Task: estimate the r2SCAN meta-GGA result for a Zn atom (bonded to 4 O; to 5 O without the defect; 2.40 Å from the defect) at an O vacancy (charge +2; the missing O was bonded to 1 In, 1 Ga and 2 Zn; nearest metals Zn at 2.2 Å, Ga at 2.3 Å, Zn at 2.4 Å, In at 2.6 Å and Zn at 3.4 Å) in amorphous In-Ga-Zn-O (In:Ga:Zn = 2:1:3) (remark: not checked against measurements; a learned potential made the glass; without the cell's charged background, about 0.2 eV higher per unit of positive charge; with the core hole its sign may differ).
Answer: Zn 1s XPS binding energy shift (initial-state approximation) referenced to the mean of all Zn sites in the defect-free film 0.24 eV and initial-state ΔBE(Zn 1s) vs. the same atom without the defect 0.32 eV

Task: estimate the r²SCAN on HSE06 geometries result for the Be-Be pair (Be<sub>B</sub>–Be<sub>B</sub>) in hexagonal BN (expt. lattice, Q = 0, S = 1, quasi-C1 local symmetry).
Answer: summed spin population Σρ(B) -0.03 electrons, summed spin population Σρ(Be) 0.02 electrons and summed spin population Σρ(N) 2.01 electrons

Q: What does G0W0@ωB97X-D3(BJ)//ωB97X-D3(BJ) give for gaseous AlH(NHMe) (name: hydrido(methylamido)aluminium) (remark: not checked against measurements)?
A: The E<sub>B</sub> of occupied level 7 (numbered from the HOMO, degenerate levels grouped) is 14.7 eV, the E<sub>B</sub> of occupied level 8 (numbered from the HOMO, degenerate levels grouped) is 14.9 eV, the E<sub>B</sub> of occupied level 9 (numbered from the HOMO, degenerate levels grouped) is 16.4 eV, the E<sub>B</sub> of occupied level 10 (numbered from the HOMO, degenerate levels grouped) is 21.6 eV and the E<sub>B</sub> of occupied level 11 (numbered from the HOMO, degenerate levels grouped) is 26.9 eV.

Q: What does r2SCAN meta-GGA give for the metal atom (of those within 4 Å) whose 1s level changes most at an O vacancy (charge +2) in non-crystalline InGaZnO<sub>4</sub> formed by cooling at 270 kelvin per picosecond (remark: such values missed their lab check; a learned potential made the glass; some sites include a lasting rearrangement of the glass)?
A: The average magnitude of C_Q(⁶⁷Zn) over 12 such Zn sites is 38.8 MHz, the 12-site minimum of the magnitude of C_Q = eQV_zz/h for Zn-67 where the atom in question is Zn is 15.0 MHz, the max abs(C_Q) of ⁶⁷Zn over 12 sites where the atom is Zn is 59.6 MHz, the SD (1σ) of abs(C_Q) for ⁶⁷Zn over 12 Zn sites is 14.2 MHz and the size of the quadrupole coupling C_Q of ⁶⁷Zn, mean over the 7 sites where it's bonded to 4 O is 29.6 MHz.

Q: What does HSE06 on r²SCAN geometries give for an O atom (bonded to 1 In, 1 Ga and 2 Zn; 2.15 Å from the defect) at an O vacancy (charge +2; the missing O was bonded to 1 In, 1 Ga and 1 Zn; nearest metals Ga at 1.9 Å, Zn at 2.0 Å, In at 2.6 Å, Ga at 3.3 Å and Ga at 3.3 Å) in amorphous In-Ga-Zn oxide (In:Ga:Zn = 2:1:2) (remark: such values missed their lab check; a learned potential made the glass; includes a lasting rearrangement of the glass)?
A: The ¹⁷O NMR quadrupolar coupling parameter C_Q is 3.18 MHz.

Task: estimate the B3LYP-D4/C-PCM result for the aqueous cleavage of the Si-O bond of Si-OH at a corner of the cage Si4O6, whose other corners bear H (a cluster model of SiO2) by water (helped by H3PO4) (3 further explicit waters, etchant at 1 mol/L, associative path) (remark: this method missed its lab check; a structure keeps a stray imaginary mode).
Answer: Gibbs free energy rise ΔG (25 °C, between the two barrier-defining points of ωB97M-V) 39.2 kJ mol⁻¹

Q: What does r²SCAN+rVV10 give for Sc-doped rocksalt Zn<sub>0.67</sub>Mg<sub>0.33</sub>O with Sc on 4.17% of cation sites and charge-compensating cation vacancies on 2.08% (stress-free, Zn<sub>29</sub>Mg<sub>16</sub>Sc<sub>2</sub>O<sub>48</sub> SQS supercell, one configuration)?
A: The volume per cation is 19.10 Å^3.

Task: estimate the HSE06 hybrid DFT result for Ga_As near the HfO<sub>2</sub>/GaAs(110) interface (depth 3.1 Å into GaAs from interface 1 (top GaAs(110)/HfO<sub>2</sub> interface), bonded to 4 Ga) (remark: one site in one model; a metastable level; this method missed its lab check).
Answer: thermodynamic transition level ε(0/-1) relative to the valence band maximum of amorphous HfO<sub>2</sub> 4.30 eV, E<sub>C</sub> − E<sub>t</sub> (0/-1, a-HfO<sub>2</sub>) 1.25 eV, (-1/-2) charge transition level above the VBM of GaAs 0.58 eV, distance below the GaAs CBM of the Fermi level at which charge states -1 and -2 have equal formation energy 0.66 eV, thermodynamic transition level ε(-1/-2) relative to the valence band maximum of amorphous HfO<sub>2</sub> 4.04 eV and E<sub>C</sub> − E<sub>t</sub> (-1/-2, a-HfO<sub>2</sub>) 1.52 eV

Q: What does r2SCAN meta-GGA give for a Zn atom (bonded to 6 O; to 5 O without the defect; 3.52 Å from the defect) at interstitial H (charge -1; as a hydroxyl; nearest metals Ga at 2.3 Å, Ga at 2.6 Å, Ga at 2.7 Å, Zn at 3.0 Å and Ga at 3.2 Å) in amorphous Ga-Zn oxide (Ga:Zn = 5:1) (remark: such values missed their lab check; a learned potential made the glass; metals trap two of the electrons; includes a lasting rearrangement of the glass)?
A: The ⁶⁷Zn quadrupole coupling constant (C_Q) is -32.0 MHz and the EFG asymmetry parameter η is 0.11.

Q: What does HSE06 hybrid DFT give for a Si vacancy near the SiO<sub>2</sub>/4H-SiC(1-100) interface (5.5 Å into the 4H-SiC from interface 1, at a site bonded to 4 C, Fermi level at the VBM of 4H-SiC, against Si) (remark: one site in one model; not checked against measurements)?
A: The E^f (q = -1) is 9.51 eV, the E^f (q = -2) is 12.01 eV, the E^f (q = -3) is 14.93 eV and the E^f (q = -4) is 18.31 eV.

Task: estimate the DD-PBE0 on r²SCAN geometries result for an extra Ir atom in amorphous Na2Si2O5 (mean over cells' lowest sites) (remark: not checked against measurements; a learned potential made the glass).
Answer: trap level E<sub>t</sub> − E<sub>v</sub> (+1/0) 5.35 eV and trap level E<sub>t</sub> − E<sub>v</sub> (0/−1) 5.55 eV

Task: estimate the r²SCAN+rVV10 result for the band of the Si-O stretch of OH bonded to Hf and Si (one mode per cell) at the reacting site after the step Ta-O-H* + HfCl4 → Ta-O-HfCl3* + HCl (earlier: TaCl5 binds at O-H and loses Cl as HCl, then H2O replaces the grafted group's Cl with OH, releasing HCl (four times)) on α-cristobalite SiO<sub>2</sub>(101) slab bearing 4.9 single silanols (≡Si-OH) per square nanometer of surface (cell covering 1.6 square nanometres) (remark: not checked against measurements; the product may have lower forms).
Answer: out-of-plane IR intensity per cell 46 km/mol

Task: estimate the collision theory for hard spheres 5 Å across result for the oxidative addition of SiH<sub>2</sub>Cl<sub>2</sub> at the Rh centre of Rh(Me-amd)(CO) in the gas phase to yield Rh(Me-amd)(SiH<sub>2</sub>Cl)Cl(CO) (Me-amd: N,N'-dimethylacetamidinate) (remark: not checked against measurements; no saddle was found, and the real rate may be far lower; may be far slower at low pressure).
Answer: log10 of an upper bound on the high-pressure-limit rate coefficient in cm³ molecule⁻¹ s⁻¹ at 100 °C -9.6, log10 of an upper bound on the high-pressure-limit rate coefficient in cm³ molecule⁻¹ s⁻¹ at 200 °C -9.5, log10 of an upper bound on the high-pressure-limit rate coefficient in cm³ molecule⁻¹ s⁻¹ at 300 °C -9.5 and log10 of an upper bound on the high-pressure-limit rate coefficient in cm³ molecule⁻¹ s⁻¹ at 400 °C -9.4

Task: estimate the r2SCAN meta-GGA result for Zn on Sn's site in rutile SnO2 (space group P42/mnm) (net spin 3 μB at charge +1 and 2 μB at charge 0) (remark: the same atoms are lower as another defect; one charge would lose its carrier to a band; from an extrapolated curve; such barriers missed their lab check, and real ones can be far lower).
Answer: classical electron capture barrier at charge +1 from the configuration coordinate diagram 2.13 eV

Task: estimate the HSE06 on r²SCAN geometries result for a Zn atom (bonded to 5 O; to 4 O without the defect; 2.61 Å from the defect) at interstitial H (charge +1; as a hydroxyl; nearest metals Ga at 2.5 Å, Zn at 2.6 Å, Zn at 2.8 Å, In at 2.9 Å and In at 2.9 Å) in amorphous In-Ga-Zn-O (In:Ga:Zn = 2:3:1) (remark: such values missed their lab check; a learned potential made the glass).
Answer: ⁶⁷Zn quadrupole coupling constant (C_Q) 21.9 MHz

Task: estimate the PBEsol on rescaled r²SCAN geometries result for a free-standing [0001] NW (diameter 1.34 nm) of hexagonal TaN (space group P-6m2, no. 187) (periodic Ta<sub>19</sub>N<sub>19</sub> cell of 38 atoms, current parallel to the wire, at 300 K) (remark: not checked against measurements; a lower magnetic state may have been missed).
Answer: G<sub>ball</sub> 9.15 G₀, ballistic conductance per unit cross-sectional area 0.504 ×10¹⁵ S/m², ratio of ballistic conductance per cross-sectional area to that of the bulk 15.8, σ/σ<sub>bulk</sub> (same constant τ) 12.3 and percentage of ballistic conductance carried by majority-spin electrons 48 %

Task: estimate the r2SCAN meta-GGA result for N replacing O in hafnon (HfSiO<sub>4</sub>) (μ<sub>tot</sub>(q = +1) = 0 μB, μ<sub>tot</sub>(q = 0) = 1 μB) (remark: one charge is never the lowest (negative U); the same atoms are lower as another defect; the spin is unsure; a lower electronic state was found; one vibration describes it poorly; such values missed their lab check).
Answer: Huang–Rhys factor on the q = +1 potential energy surface, starting from the q = 0 structure 18, effective vibrational energy ħΩ of the charge +1 state along the +1/0 configuration coordinate 62 meV, Huang–Rhys factor on the q = 0 potential energy surface, starting from the q = +1 structure 130 and effective vibrational energy ħΩ of the charge 0 state along the +1/0 configuration coordinate 35 meV

Q: What does rev-vdW-DF2 give for the band of the antisymmetric C-H stretch of CH3 bonded to Ga (2 modes per cell) at the reacting site after the step GaMe3 → GaMe2* + Me* on pristine Mo(110) (cell covering 1.1 square nanometres) (remark: not checked against measurements; the product may have lower forms)?
A: The out-of-plane IR intensity per cell is 0.5 km/mol.

Q: What does PW6B95-D3(BJ)//ωB97X-D3(BJ) give for the gas-phase abstraction Ti(N(CH3)2)2Cl2 + H → Ti(CH3NCH2)(N(CH3)2)Cl2 + H2 (remark: the same calculation in ωB97M-V missed its lab check on activation energies)?
A: The ΔH‡ (298 K, doublet path, vs. separated reactants) is 5.8 kJ mol⁻¹.

Task: estimate the r²SCAN on r²SCAN+rVV10 geometries result for the adsorbed product of the step OH* + H2S → SH* + H2O on (111) facet of In<sub>2</sub>O<sub>3</sub> in the bixbyite structure, hydroxylated to 3.4 bridging OH per nm² (surface coverage 0.56 nm⁻²) (remark: the product may have lower forms).
Answer: change in the vacuum energy level from the adsorbate-free to the adsorbate-covered surface 0.23 eV

Q: What does r2SCAN meta-GGA give for the P-P pair (P<sub>Si</sub>–P<sub>Si</sub>) in β-Si<sub>3</sub>N<sub>4</sub> (μ<sub>tot</sub>(q = +2) = 0 μB, μ<sub>tot</sub>(q = +1) = 1 μB) (remark: one charge is never the lowest (negative U); the pair isn't bound at some charges; this method missed its lab check)?
A: The trap level E<sub>t</sub> − E<sub>v</sub> (+2/+1) is 2.81 eV and the trap depth E<sub>c</sub> − E<sub>t</sub> (+2/+1) is 2.18 eV.

Task: estimate the PBEsol on rescaled r²SCAN geometries result for a free-standing 3.02 nm thick (0001) film of MoP (space group P-6m2) (19 atomic layers, both faces Mo-terminated, with 5.5 H atoms/nm² adsorbed in an ordered layer on the top face, 300 K, current along [1-100]) (remark: not checked against measurements).
Answer: G<sub>ball</sub>/W (ΔE<sub>F</sub> = -0.2 eV) 22.7 G₀/nm, G<sub>ball</sub>/W (ΔE<sub>F</sub> = -0.1 eV) 22.9 G₀/nm, G<sub>ball</sub>/W (ΔE<sub>F</sub> = +0.1 eV) 22.1 G₀/nm and G<sub>ball</sub>/W (ΔE<sub>F</sub> = +0.2 eV) 21.0 G₀/nm

Q: What does r²SCAN+rVV10 give for the reaction Ge-Se + HBr → Ge-Br + H-Se of one molecule with one Ge-Se bond in GeSe<sub>2</sub> with an amorphous structure (for one representative 2.36 Å Ge–Se bond, attacked Ge coordinated by 4 Se, leaving Se by 2 Ge, Ge–Se–Ge angle 102°) (remark: barely checked against measurements; a learned potential made the glass; probably about 0.2 eV too low, to judge by coupled cluster on molecules)?
A: The energy of the transition state with respect to the separated reactants (free molecule and glass) is 1.06 eV and the ΔE‡ relative to the molecule's lowest minimum beside the bond is 0.44 eV.

Q: What does HSE06 hybrid DFT give for missing O atom with H added, near the boundary of amorphous ZrO<sub>2</sub> on amorphous SiO<sub>2</sub> (1.2 Å into the a-ZrO<sub>2</sub> from interface 1) (remark: one site in one model; shallow levels aren't counted; the passivant doesn't stay bonded at the defect; includes a wider rearrangement of the stack; its depth differs with its charge)?
A: The energetically favored charge state with the Fermi level at the top of the valence band of amorphous ZrO<sub>2</sub> is 3 e and the charge state of lowest formation energy at the conduction band minimum of amorphous ZrO<sub>2</sub> is 1 e.

Task: estimate the r²SCAN-D4//ωB97X-D3(BJ) result for the gas-phase dissociation CrO2(NEtMe)2 → CrO(NEtMe)2 + O (remark: not checked against measurements; the double hybrid and the other functionals disagree).
Answer: dissociation energy at 0 K 5.71 eV

Task: estimate the r²SCAN + harmonic transition-state theory result for I<sub>i</sub> diffusion in tetragonal TiAlN<sub>2</sub> (space group I4<sub>1</sub>/amd, no. 141) (stable site: I in place of N, N pushed out, slowest path, the [001] direction) (remark: not checked against measurements; the small cell strains the interstitial, raising its energy; the small cell strains the saddle, raising its energy; one saddle of the network is mostly a move of host atoms, with an assumed prefactor; a lower path may have been missed; most of the impurity would be trapped at vacancies, so a measured diffusivity would be lower; reaching this path from the most stable site may cost more).
Answer: log10 of the diffusion coefficient in m²/s at 100 °C -63.9, log10 of the diffusion coefficient in m²/s at 400 °C -38.4, log10 of the diffusion coefficient in m²/s at 800 °C -26.6, Arrhenius activation energy E<sub>a</sub> of diffusion at 400 °C 4.24 eV and log10 of the diffusion pre-exponential factor D<sub>0</sub> (m²/s) at 400 °C -6.7

Task: estimate the rev-vdW-DF2 result for the reaction HCOOH* → COOH* + H* on Rh(211) precovered with 5.6 Cl per nm² (1.07 nm² cell) (remark: this method missed its lab check on clean surfaces' barriers; the barrier may be too high, as the path starts above the reactants' lowest state; any barrier to entering the layer is left out).
Answer: apparent activation energy relative to the gas-phase reactant 0.03 eV

Task: estimate the ωB97M-V/C-PCM//B3LYP-D4 result for Mo–O bond scission in MoO<sub>2</sub>(OH)-OMoO<sub>2</sub>OH, a molecular model of MoO<sub>3</sub>, via acidic hydrolysis with H<sub>3</sub>O⁺ in water (hydrolytic pathway, 1 M etchant, 3 added explicit waters) (remark: this method missed its lab check; the metal has fewer neighbors than in many solids, so may react far more easily than its film; the metal may hold too few waters; ωB97M-V's barriers on metals are below measured ones; forms with a further bridge, which can be much lower, were left out).
Answer: Gibbs free energy of activation ΔG‡ at 25 °C for the greatest climb from the reactants or any previously reached minimum 34.8 kJ mol⁻¹ and base-10 logarithm of the per-bond Eyring rate in s⁻¹ at 25 °C and an etchant concentration of 1 mol L⁻¹ 6.7

Q: What does HSE06 hybrid DFT give for an O vacancy with added 2 H near the interface of HfO2 on Si(001) (6.5 Å into the amorphous HfO2 from interface 1, the upper (001) face of Si against HfO2) (remark: one site in one model; the passivant doesn't stay bonded at the defect; its depth differs with its charge)?
A: The net spin polarization N↑ − N↓ in charge state +4 is 0.00 μB.

Task: estimate the HSE06 on r²SCAN+rVV10 geometries result for monoclinic (P21/c) ZrO2 with Ba on 3.12% of the cation sites and Ta on 6.25% of the cation sites (stress-free, one quasi-random Zr29Ta2BaO64 cell) (remark: not checked against measurements).
Answer: calculated band gap (counting any defect levels) 4.8 eV

Q: What does PBE0-D3(BJ)/SMD//B3LYP-D4 give for the Si-Si bond oxidation of SiF<sub>3</sub>-Si(GeH<sub>3</sub>)<sub>3</sub> (SiGe cluster model) by HO<sub>2</sub>⁻ in aqueous solution (microsolvated by 3 additional H2O, c(etchant) = 1 mol/L, oxidation in multiple steps) (remark: this method missed its lab check; no saddle was found, so a constrained structure stands in for it)?
A: The free energy of the Si–O bond-forming transition state TS1 relative to the isolated reactants at 25 °C is 31.9 kJ mol⁻¹.

Task: estimate the LAK on r²SCAN geometries result for a Zn atom (bonded to 5 O; 3.04 Å from the defect) at interstitial H (charge -1; as H on metal; nearest metals Ga at 1.7 Å, Ga at 1.8 Å, Zn at 2.7 Å, Zn at 3.0 Å and Ga at 3.1 Å) in a-Ga-Zn-O (cation ratio Ga:Zn = 2:1) (remark: such values missed their lab check; a learned potential made the glass; usually not the lowest form at this charge).
Answer: ⁶⁷Zn quadrupole coupling constant (C_Q) 40.3 MHz